Calculated properties

## lone Bi adatom at a square-microfaceted A step on Hf(0001)
transition-state theory on RPBE with PBEsol's prefactor results
remark: the same calculation in r2SCAN+rVV10 missed its lab check on barriers; the slab's magnetism may be an artefact
rate per path of descending the step by a hop (25 °C): 4.1 s⁻¹
rate per path of descending the step by a hop (100 °C): 780 s⁻¹
rate per path of descending the step by a hop (250 °C): 310000 s⁻¹
rate per path of descending the step by a hop (400 °C): 8.6e+06 s⁻¹

## Zr adatom at a close-packed Cu(100) step
transition-state theory on RPBE with r²SCAN+rVV10's prefactor results
remark: the same calculation in r2SCAN+rVV10 missed its lab check on barriers; the adatom is metastable, as it's lower once it enters or rearranges the surface
rate per path of descending the step by a hop (25 °C): 1.7e-08 s⁻¹
rate per path of descending the step by a hop (100 °C): 0.00021 s⁻¹
rate per path of descending the step by a hop (250 °C): 9.8 s⁻¹
rate per path of descending the step by a hop (400 °C): 3700 s⁻¹

## lone Zr adatom at a square-microfaceted A step on Ag(111)
transition-state theory on RPBE with r²SCAN+rVV10's prefactor results
remark: the same calculation in r2SCAN+rVV10 missed its lab check on barriers; the adatom is metastable, as it's lower once it enters or rearranges the surface; functionals disagree on its spin
rate per path of descending the step by a hop (25 °C): 0.36 s⁻¹
rate per path of descending the step by a hop (100 °C): 130 s⁻¹
rate per path of descending the step by a hop (250 °C): 100000 s⁻¹
rate per path of descending the step by a hop (400 °C): 4.3e+06 s⁻¹